Calculated properties

When WReS2Te2 [P-6m2] is calculated with MS2, the DOS within ~0.2 eV of EF is 0.384 states/eV per atom.
We ran MS2 on SrTaNb2O6 [Amm2] (remark: doubtful) and found that its DOS within ~0.2 eV of EF is 0.309 states/eV per atom.